DFT results

Compound  System  Theory  Remark  Result
amorphous SiO₂ with 4.1 OH/nm²  band of the O-H stretch of hydrogen-bonded OH bonded to Si (the higher in wavenumber of 2 such; one mode per cell) at the reacting site before the step O-H* + SiMe3(NMe2) → O-SiMe2(NMe2)* + CH4, 1.5 nm² supercell  rev-vdW-DF2  not checked against measurements; one small patch, and a learned potential made the glass  IR intensity per cell with the field normal to the surface 11 km/mol
Si(100)-(2×1), with one OH and one H on each dimer, and every OH on the same side of the row  band of the O-H stretch of OH bonded to Si (one mode per cell) at the reacting site before the step O-H* + SiMe3(NMe2) → O-SiMe3* + HNMe2, 1.2 nm² cell  PBEsol  not checked against measurements; rough, from few k-points  I_IR per cell (in-plane, x + y) 68 km/mol